{"formula": "indium selenide (In2Se)", "sg": "P-3m1, No. 164", "case": "(0001)-oriented surface", "xc": "r²SCAN+rVV10", "electron work function [eV]": 3.8}
{"formula": "strontium zinc oxide (SrZn2O3)", "sg": "Cmc21, No. 36", "xc": "r²SCANh", "remark": "without LO-TO splitting", "highest optical phonon frequency at Γ [cm⁻¹]": 582}
{"formula": "samarium gallium oxide (Sm3GaO6)", "sg": "Cmc21, No. 36", "xc": "r²SCAN+rVV10", "incompressibility [GPa]": 149}
{"formula": "barium gallium nitride (Ba3Ga2N4)", "sg": "Pnna, No. 52", "xc": "HSE", "calculated band gap [eV]": 2.6}
{"formula": "ZnAlSbTe", "sg": "R3m, No. 160", "xc": "PBEsol, with HSE06's band energies", "remark": "not converged", "electron momentum relaxation time [fs]": 110, "electron mobility μe along the most favorable axis, from full electron–phonon matrix elements [cm²/Vs]": 1100, "electron mobility perpendicular to the c axis in a tetragonal, trigonal or hexagonal crystal [cm²/Vs]": 1100, "product of the electron mobility and the 3/2 power of the relative DOS effective mass [cm²/Vs]": 76, "μe ∥ c in a uniaxial crystal [cm²/Vs]": 1100}
{"formula": "Ba3Te2O9", "sg": "R-3c, No. 167", "xc": "HSE", "calculated band gap [eV]": 4.5}
{"formula": "La5ZnTe4", "sg": "I4/m", "xc": "r²SCAN+rVV10", "calculated band gap [eV]": 0.0}
{"formula": "CaLaMnNbO6", "sg": "P21, No. 4", "xc": "r²SCAN+U", "incompressibility [GPa]": 148}
{"formula": "iridium boride (IrB3)", "sg": "P63/mmc, No. 194", "xc": "r²SCAN", "volumetric mass density [g/cm^3]": 10.93, "ΔE vs. competing phases [meV per atom]": 110, "cohesive energy [eV/atom]": 6.45, "D(EF) [per eV per atom]": 0.41}
{"formula": "Y3AsTe3", "sg": "P21/m, No. 11", "xc": "HSE06, intrinsic part, bands filled at 300 K", "HSE06 SHC [ħ/e S/cm]": 25, "SHC for spin along the spin-current direction (HSE06) [ħ/e S/cm]": 22}
{"formula": "pyrochlore Y2Ti2O7", "xc": "r²SCAN", "volumetric mass density [g/cm^3]": 4.98, "ΔE vs. competing phases [meV per atom]": 8, "cohesive energy [eV/atom]": 7.04, "expt.": "density 5.03 g/cm³ (pyrochlore, directly measured density)"}
{"formula": "ordered MgTe0.5Se0.5", "sg": "P-4m2, No. 115", "xc": "r²SCAN+rVV10 with independent particles and HSE06's gap, at long wavelengths", "long-wavelength birefringence in the independent-particle approximation": 0.015, "long-wavelength refractive index (IPA)": 2.19}
{"formula": "hafnium zirconium gold carbide (Hf2Zr2AuC3)", "sg": "P63/mmc, No. 194", "xc": "r²SCAN", "rigidity modulus [GPa]": 92, "E [GPa]": 239}
{"formula": "Ca-Cu-Ga compound CaCu2Ga2", "sg": "I4/mmm, No. 139", "xc": "r²SCAN", "net magnetic moment μ [μB per atom]": 0.0}
{"formula": "magnesium tin oxide (MgSn2O5)", "sg": "Cmcm, No. 63", "xc": "r²SCAN+rVV10", "cell volume per atom [Å3/atom]": 13}
{"formula": "palladium germanide (Pd5Ge2)", "sg": "C2/c, No. 15", "xc": "isotropic Eliashberg theory in r²SCAN", "isotropic Eliashberg Tc (r2SCAN, SOC-corrected where applicable) [K]": 0.3}
{"formula": "ordered Ga0.5Al0.5Sb", "sg": "P-4m2, No. 115", "case": "temperature: 300, mass of: Ga, mass: 27.0", "xc": "Boltzmann equation in r²SCAN, with Ga's mass set to 27", "directionally averaged κL at 300 K from the r2SCAN phonon BTE with one element's mass altered [W m⁻¹ K⁻¹]": 48.79, "lattice thermal conductivity along the most conductive direction at 300 K (BTE, r2SCAN, atomic mass of one element changed) [W m⁻¹ K⁻¹]": 49.71, "r2SCAN BTE phonon thermal conductivity κph in the direction of poorest heat conduction at 300 K, with one element assigned a different mass [W m⁻¹ K⁻¹]": 46.95, "r2SCAN-BTE phonon thermal conductivity anisotropy factor (highest/lowest direction) at 300 K after changing the atomic mass of one element": 1.06, "κ_lat (avg., isotopically pure, 300 K, r2SCAN-BTE, mass of one element modified) [W m⁻¹ K⁻¹]": 50.87, "mean relative phonon linewidth at 300 K (BTE, r2SCAN, one element's mass changed) [%]": 0.21}
{"formula": "ordered ZnSe0.25S0.75", "sg": "Pmn21, No. 31", "xc": "HSEsol", "net magnetic moment μ [μB per atom]": 0.0}
{"formula": "Cu2CdSiSe4", "sg": "I-42m, No. 121", "xc": "HSE", "calculated smallest direct gap [eV]": 1.52}
{"formula": "stannite Ag2ZnSnS4", "xc": "HSE", "electron complexity factor (HSE06)": 0.9, "effective mass m* of electrons along the axis of smallest mass from the HSE06 hybrid functional [m_0]": 0.18, "largest principal electron effective mass (HSE06) [m_0]": 0.23, "smallest HSE06-calculated vertical energy difference between the electron band and the next band near the CB edge [eV]": 2.07, "assured electron Fermi-surface complexity factor Nv*K* at the HSE06 level": 0.9, "assured electron density-of-states effective mass (HSE06) [m_0]": 0.19}
{"formula": "MgHgTe2", "sg": "I-42d", "case": "temperature: 300", "xc": "derived from AMSET without the carriers' screening of phonons (r²SCAN's bands fitted to HSE06's, with spin-orbit coupling), and from the phonons' Boltzmann equation (r²SCAN)", "peak n-type ZT at 600 K with the lattice thermal conductivity scaled from 300 K": 0.3735}
{"formula": "RbK2Ag3P2", "sg": "R-3m", "xc": "derived from AMSET without the carriers' screening of phonons (r²SCAN's bands fitted to HSE06's, with spin-orbit coupling), and from the phonons' Boltzmann equation (r²SCAN+rVV10)", "maximum p-type thermoelectric figure of merit at 600 K (κL scaled from 300 K)": 0.467}
{"formula": "Ti2PbC MAX phase (0001)", "xc": "r²SCAN", "electron work function [eV]": 4.7}
{"formula": "Hf3ZrN4", "sg": "Pm-3m", "xc": "r²SCAN", "incompressibility [GPa]": 278}